Computed values

Within r²SCAN+rVV10, a Pca2_1 Hf₀.₅Zr₀.₅O₂ (001) slab in vacuum (6 cation layers) (polar axis: c, cation order: alternating Hf/Zr planes, substitution: 2 Cl for one O, substitutions per face: 1 per 26 Å² cell, face labels: by as-cut polarization) (remark: not checked against measurements; the film left that phase as it relaxed, and what it became depends on the search) is found to have a mean bond length of Cl bound to 1 cation (at the polarization's positive face) of 2.39 Å, a mean Bader charge of Cl bound to 1 cation (at the polarization's positive face) of -0.62 e, a mean bond length of chlorine with 2 cation neighbours on the positively polarised face of 2.53 Å, a mean net Bader charge of Cl coordinated to 2 metal atoms at the positive polar face of -0.64 e, a mean bond length of oxygen with 2 cation neighbours on the positively polarised face of 1.93 Å and a mean net Bader charge of O coordinated to 2 metal atoms at the positive polar face of -1.18 e.

Within optB88-vdW//rev-vdW-DF2, the reaction Ir(acac)(CO)2* → Ir(acac)(CO)* + CO* on Al/Ir-terminated IrAl(110) (acac: acetylacetonate) (remark: the same calculation in rev-vdW-DF2 missed its lab check) is found to have a reaction barrier measured from the adsorbed reactant of 0.49 eV and a transition-state energy relative to the gas-phase reactant of -2.19 eV.

Within r²SCAN+rVV10, the reaction [C5H7O2]* + Hf(NMe2)4 → NMe2* + [C5H7O2]Hf(NMe2)3* (Hf(NMe2)4 = tetrakis(dimethylamido)hafnium) at a full inhibitor layer of acetylacetone (enol) (bound by Hacac → C5H7O2* + ½ H2; 2.7 per nm²), less one molecule per cell, on clean Co(0001) surface (A = 1.47 nm² per cell) (remark: not checked against measurements; from a constrained structure, not a true saddle) is found to have an apparent barrier (transition state vs. separated reactants) of -0.20 eV and an Ea from the adsorbed state of 0.53 eV.

Within scalar-relativistic ωB97M-V, an isolated pair of neutral Be and Sr atoms (lowest electronic state found, relative to the separate atoms) (remark: not checked against measurements) is found to have an interatomic potential energy U(r) at r = 2.4 Å of 1.456 eV, an interatomic potential energy U(r) at r = 2.6 Å of 0.900 eV, an interatomic potential energy U(r) at r = 2.8 Å of 0.458 eV and an interatomic potential energy U(r) at r = 3 Å of 0.202 eV.

CH₂CHCH₂(ads) → CH₂CCH₂(ads) + H(ads) on the Ru(0001) surface was studied in RPBE//rev-vdW-DF2 (remark: not checked against measurements), where its reaction energy with each species adsorbed separately equals -0.14 eV.

Within LAK on r²SCAN geometries, a Ga atom (bonded to 4 O; 3.80 Å from the defect) at an O vacancy (charge 0; the missing O was bonded to 2 In, 1 Ga and 1 Zn; nearest metals Zn at 1.5 Å, In at 1.9 Å, Ga at 2.5 Å, In at 2.6 Å and Zn at 3.1 Å) in amorphous indium gallium zinc oxide with an atomic ratio of In:Ga:Zn = 2:1:2 (remark: such values missed their lab check; a learned potential made the glass) is found to have a ⁷¹Ga quadrupole coupling constant (C_Q) of -15.3 MHz.

Within r²SCAN+rVV10, Mg-V co-doped wurtzite AlN with 25% Mg and 12.5% V on the cation sites (zero pressure, one Al₃₀Mg₁₂V₆N₄₈ SQS) (remark: the gap is narrow, which makes responses unsure) is found to have a static dielectric constant perpendicular to c at fixed strain of 10.02 and a c-axis static dielectric constant, strain-clamped of 12.76.

the reaction Al(CH3CH(CH2)CH3)2(N(CH3)2)* → Al(CH3CH(CH2)CH3)(N(CH3)2)* + CH3CH(CH2)CH3* on Al-terminated Al3Ta(110) was studied in harmonic transition-state theory on RPBE//rev-vdW-DF2 (remark: the saddle is mainly another motion than the bond's breaking), where its log10 of the rate constant of the forward reaction in s⁻¹ at 200 °C equals 13.0, its log10 of the rate constant of the forward reaction in s⁻¹ at 300 °C equals 13.1, its log10 of the rate constant of the forward reaction in s⁻¹ at 400 °C equals 13.1, its log₁₀(k_−1/s⁻¹), reverse step, per site with θ = 1 for each reacting adsorbate, T = 300 °C equals 7.1 and its log10 γ at 300 °C, γ = reaction probability per gas-surface collision equals -5.7.

2H-WS2 (P63/mmc) with Cl on 1.56% of the S sites (5.7×10²⁰ cm⁻³) (bulk layered crystal, periodic array of neutral dopants, at the undoped r2SCAN+rVV10 lattice, no spin-orbit coupling) was studied in r²SCAN on r²SCAN+rVV10 geometries (remark: not checked against measurements; one dopant per cell can't show mixed charge states), where its no. of mobile electrons per dopant atom equals 1.

the aqueous equilibrium [InF4(H2O)2]⁻ + F⁻ ⇌ [InF5(H2O)]²⁻ + H2O was studied in PBE0-D3(BJ)/SMD//B3LYP-D4 with 12 explicit outer waters (remark: the same calculation in ωB97M-V/SMD missed its lab check; the method's mean absolute error on like measurements is 2.2 log units), where its log K for binding at 25 °C equals -0.8.

An O atom (bonded to 1 Ga and 3 Zn at 1.90 to 2.09 Å) in amorphous indium gallium zinc oxide with an atomic ratio of In:Ga:Zn = 1:3:6 (pristine, quenched model 3) was studied in r²SCAN with semicore states (remark: such values missed their lab check; a learned potential made the glass), where its C_Q(¹⁷O) equals 3.13 MHz.

CH₃C(CH₃)CH₃ on Si-terminated tetragonal WSi₂(112) was studied in r²SCAN+rVV10//rev-vdW-DF2 (remark: the same calculation in rev-vdW-DF2 missed its lab check), where its formation energy w.r.t. CH₄(g) + H₂(g) equals 1.42 eV.